Computed values

r²SCAN predicts that Sn at the Σ11 (113) symmetric tilt boundary about [11̄0] in fcc Rh (substituting for Rh, 8.35 solute atoms per nm²) has a min. Sn-Sn interatomic distance, d_min of 2.69 Å, a closest Sn-Rh approach of 2.77 Å, a Bader partial charge on the Sn solute of 0.66 e and a Δδ_n (normal expansion, relative to clean GB) of 0.27 Å. r²SCAN predicts that Sn (#141) (white-tin-type structure, in tension along [100], other stresses relaxed) has a minimum Sn–Sn distance at maximum stress among atoms that are neighbors in the unstrained crystal of 3.1 Å and a largest separation of initially neighboring tin atoms at the highest stress reached of 3.21 Å.